Simulation summary

| crystal | symmetry | theory | result |
|---|---|---|---|
| Ti₂Fe₅AlB₂ | P4/mbm | r²SCAN | volume 10.8 Å³/atom |
| CuPdCl₄ | P1̄ | HSE | calculated band gap 2.44 eV |
| La₂Zn₃AlGe₄ | P4̄m2 | r²SCAN | states at the Fermi level per eV per atom of its element (La 5d) 0.44; states at the Fermi level per eV per atom of its element (La 4f) 0.16; states at the Fermi level per eV per atom of its element (Zn 3d) 0.009; states at the Fermi level per eV per atom of its element (Al 3p) 0.23; states at the Fermi level per eV per atom of its element (Ge 4s) 0.042; states at the Fermi level per eV per atom of its element (Ge 4p) 0.21 |
| SrCuN | C2/c | r²SCAN | elastic constant (C46) -2.3 GPa |
| Y₃Bi₂Se | Immm | r²SCAN+rVV10 | mean Bader charge (Y) 1.71 e; mean Bader charge (Bi) -1.77 e; mean Bader charge (Se) -1.58 e |
| CaLaTe₂ | P4/mmm | r²SCAN+rVV10 | mean Bader basin volume (Ca) 15.2 Å³; mean Bader basin volume (La) 24.3 Å³; mean Bader basin volume (Te) 46.1 Å³ |
| Sr₂In₃Al | P3m1 | r²SCAN | formation energy -0.53 eV/atom |
| CaNbF7 | P21/m | r²SCAN | energy above hull 0.0 meV/atom; cohesive energy 5.31 eV/atom; density 4.07 g/cm³ |